Simulation summary

Crystal	Symmetry	Functional	Elongation of the equilibrium shape	Flatness of the equilibrium shape	Share of the equilibrium shape on its main form of face [%]	Mean surface energy of the equilibrium shape [J/m²]	Formation energy of a 5 nm particle [eV per atom]	Sphericity of the equilibrium shape
MnInO3	P63/mmc	r2SCAN	1.56	1	52	1.14	-1.858	0.91